First-principles data

* amorphous multicomponent oxide with In, Ga and Zn cations in a mole ratio of 1:3:2, O atom (bonded to 2 Ga at 1.83 to 1.84 Å), sample 3, generated by quenching, no defect introduced: HSE06 on r2SCAN geometries (remark: such values missed their lab check; a learned potential made the glass) ¹⁷O C_Q 4.55 MHz
* rutile cell of 8 TiO2 formula units in which silicon replaces 1 of the titanium atoms, (110)-oriented film under 0% biaxial strain, space group C2/m, axes of the ideal rutile cell with a ≤ b, single domain, 0 K, constant strain: DFT-LDA (remark: the same calculation in r2SCAN+rVV10 missed its lab check; for one orientation of the dopants; undoped rutile TiO2 comes out much too soft) out-of-plane ε_r between E = −1 and +1 MV/cm 81.3, through-thickness polarization induced by a 1 MV/cm field 7.11 μC cm⁻², energy-storage density W at 1 MV/cm normal to the film 3.63 J/cm³
* an O vacancy near the interface of SiO2 on Si(001) (model 2), 0.2 Å into the amorphous SiO2 from interface 1, at a site bonded to 2 Si: HSE06 hybrid DFT (remark: one site in one model; shallow levels aren't counted) thermodynamically stable charge state across the entire band gap of Si 0.00 e
* 2H-WSe2 (P63/mmc), substitutional Br on the Se site: DD-RSH-CAM (remark: not converged with the cell's size; this method missed its lab check) (0/+) thermodynamic transition level above the valence band edge 1.23 eV, (0/+) thermodynamic transition level below the conduction band edge 0.28 eV